First-principles data

| Formula | Case | Method | Remark | Result |
|---|---|---|---|---|
| F-terminated Si(100)-(2×1) (one F per dimer atom) | surface Si atom (bonded to F and 2 Si, and to O of the adsorbate; 1.4 Å below the adsorbate-free surface's top heavy atom) beside reacted acetic acid (inserted into a surface Si-Si bond), 0.85 nm⁻² coverage | r2SCAN on r2SCAN+rVV10 geometries | other products may be lower | Bader charge of Si (ground state) 1.56 e; Bader charge of Si (with the core hole, counting its charge) 0.90 e |
| NH2- and NH-covered beta-phase Si3N4(0001) (6.0 and 6.0 per nm², respectively) | Si atom (in ClHSi; bonded to H and Cl, and to N of the surface) of the adsorbed product of the step N-SiH2Cl* + H → N-SiHCl* + H2 (earlier: SiH2Cl2 binds at N-H and loses Cl as HCl), 0.67 nm⁻² coverage | r2SCAN on r2SCAN+rVV10 geometries | the product may have lower forms | Bader charge of Si (ground state) 2.12 e; local spin moment of Si (ground state) 0.28 μB |
| dried amorphous SiO2, with strained, exposed Si and 1.4 free OH per nm² | surface Si atom (bonded to 3 O, and to S of the adsorbate; 1.0 Å below the adsorbate-free surface's top heavy atom) beside reacted EtSH (split into C2H5S (on Si) and H (on O)), coverage 0.69 per nm² | r2SCAN on r2SCAN+rVV10 geometries | one small patch, and a learned potential made the glass; the surface is metastable, as it has a lower form; other products may be lower | Bader charge of Si (ground state) 3.08 e; Bader charge of Si (with the core hole, counting its charge) 2.81 e |
| 4H-SiC | C_i-N_i complex, 4H polytype, -1 charge state, C site with 4 Si neighbors at 1.89 Å | DFT-r2SCAN | - | Bader charge of Si (one atom 3.3 Å from the defect's centre) 2.76 e; Bader charge of C (one atom 3.4 Å from the defect's centre) -2.75 e; Bader charge of C (one atom 3.6 Å from the defect's centre) -2.75 e; Bader charge of C (one atom 4.8 Å from the defect's centre) -2.73 e |
| clean Si-Co-Si trilayer-terminated CoSi2(111) | surface Si atom (bonded to H, 3 Co and 3 Si, and to Si of the adsorbate; 0.1 Å below the adsorbate-free surface's top heavy atom) beside reacted Si2H6 (split into SiH3 (on Co) and SiH3 (on Co and Si)), 0.91 nm⁻² coverage | r2SCAN on r2SCAN+rVV10 geometries | other products may be lower | Bader charge of Si (ground state) 0.85 e; Bader charge of Si (with the core hole, counting its charge) -0.18 e |